{"formula": "molybdenum phosphide", "sg": "P-6m2, no. 187", "case": "migration of the boron interstitial", "xc": "RPBE on rescaled r2SCAN geometries", "remark": "not checked against measurements", "migration barrier for diffusion along [001] (without zero-point energy) [eV]": 0.74, "migration barrier for diffusion along [001] (with zero-point energy from r2SCAN) [eV]": 0.71}
{"formula": "TaN", "sg": "P-62m", "case": "Br migration by the interstitial mechanism, at rest Br takes a site of N and pushes that atom out", "xc": "PBEsol on rescaled r2SCAN geometries", "remark": "not checked against measurements; the small cell strains the interstitial, raising its energy; the small cell strains the saddle, raising its energy; a lower path may have been missed", "migration barrier for diffusion along [001] (without zero-point energy) [eV]": 3.61, "migration barrier for diffusion along [001] (with zero-point energy from r2SCAN) [eV]": 3.60}
{"formula": "dititanium nitride", "sg": "P4_2/mnm, no. 136", "case": "migration of the phosphorus interstitial, stable configuration: substitutional P on the N sublattice plus the ejected N atom", "xc": "PBEsol on rescaled r2SCAN geometries", "remark": "not checked against measurements; the lowest interstitial has a host atom off its site, which may take a high barrier to reach; in the undisturbed crystal it would dissolve less, bind to vacancies more strongly and perhaps move faster; a lower path may have been missed; reaching this path from the most stable site may cost more", "migration barrier for diffusion along [001] (without zero-point energy) [eV]": 0.51, "migration barrier for diffusion along [001] (with zero-point energy from r2SCAN) [eV]": 0.49}